DFT results

FeTi2V3 (R-3m, no. 166) / GGA-PBEsol / stiffness matrix element C33: 272.8 GPa / stiffness matrix element C44: 71.81 GPa / ν (Hill average): 0.345 / isotropic aggregate V_P: 6.637 km s⁻¹ / transverse wave speed c_T in a polycrystalline solid: 3.228 km s⁻¹ / Debye temperature from elastic constants: 451.2 K